Within DFT-HSE06, the (11-20) surface of MgSc4PdCu2 (space group R-3m) (4.7 Å film) is found to have an average DOS within approximately ±0.2 eV of the Fermi level of 0.609 states/eV per atom.